Q: What does r²SCAN give for Tm2Ni2Sn (space group P4/mbm)?
A: The average volume per atom is 18.8 A^3/atom.